Formula & Space group & Functional & Remark & E$_{mix}$ (ref. MgY$_3$O and MgIn$_3$O, both Pm$\bar{3}$m) [meV atom⁻¹] \\
\hline
MgY2InO & P4/mmm & MACE-MPA-0 (machine-learned potential) & doubtful: the cell and its end members may not have kept one structure & -176.4 \\